Simulation summary

## HfTi4Se5Te5 (P3m1), neutral Ti vacancy (V_Ti) (site 2 of 4), 45-atom supercell
HSE06+D3(BJ) results
density of states within about 0.4 eV of the Fermi level: 0.289 states/eV per atom

## Ti2MoCo (Fm-3m), Sc substituting for Ti, 1 in 16
PBEsol results
density of states within about 0.4 eV of the Fermi level: 0.954 states/eV per atom

## MnGaSi (I4/mmm)
PBEsol results
density of states within about 0.4 eV of the Fermi level: 0.661 states/eV per atom

## Ti3Co2Ga3 (P31m)
r²SCAN results
density of states within about 0.4 eV of the Fermi level: 0.514 states/eV per atom

## Y3Fe2Co6Ni (C2/m), neutral Y vacancy (V_Y) (16-fold site), 36-atom supercell
PBEsol results
remark: doubtful: it relaxed to a cell whose proportions differ from the given one's by over 8%
density of states within about 0.4 eV of the Fermi level: 1.221 states/eV per atom
spin polarisation near the Fermi level: -47.57 %
net spin moment of the cell: 34.83 μB
largest spin moment on one atom: 2.441 μB

## Ca3Zn4 (C2/m), In substituting for Zn (In_Zn) (8-fold site), 1 in every 20 substituted
r²SCAN results
density of states within about 0.4 eV of the Fermi level: 0.628 states/eV per atom

## Co5Cu2 (P3m1), Pt substituting for Co (Pt_Co) (site 10 of 10), with 3.33% platinum
r²SCAN results
density of states within about 0.4 eV of the Fermi level: 0.671 states/eV per atom
spin polarisation near the Fermi level: -59.68 %
net spin moment of the cell: 50.27 μB
largest spin moment on one atom: 1.868 μB

## Zr6CO (R32), neutral C interstitial, 32-atom cell
optB88-vdW results
density of states within about 0.4 eV of the Fermi level: 0.846 states/eV per atom